Simulation summary

An O atom (neighbours Zn at 1.92 Å (which has 4 O), In at 2.08 Å (5 O), In at 2.10 Å (6 O), Zn at 2.41 Å (5 O)) in non-crystalline In-Zn oxide of metal composition In:Zn = 1:1 (defect-free quenched model 6 in its rearranged, lower-energy state, convolved with a 1 eV broadening function, energy axis calibrated on the observed ZnO peak) was studied in r2SCAN with half a core hole (remark: not checked against measurements; a learned potential made the glass), where its peak cross-section of the O K-edge absorption (1st of 3 peaks) equals 1.14 Mb, its peak cross-section of the O K-edge absorption (2nd of 3 peaks) equals 0.77 Mb and its peak cross-section of the O K-edge absorption (3rd of 3 peaks) equals 0.46 Mb.

Within r2SCAN with a full core hole, an O atom (neighbours In at 2.18 Å (which has 5 O), In at 2.22 Å (5 O), In at 2.26 Å (6 O), In at 2.27 Å (5 O)) in amorphous phase of InGaZnO4 (270 K/ps quench) (quenched structure 8, no defects, broadening of 1 eV, energy axis shifted so the ZnO peak matches experiment) (remark: not checked against measurements; a learned potential made the glass) is found to have a peak cross-section of the O K-edge absorption (1st of 2 peaks) of 1.03 Mb and a peak cross-section of the O K-edge absorption (2nd of 2 peaks) of 0.89 Mb.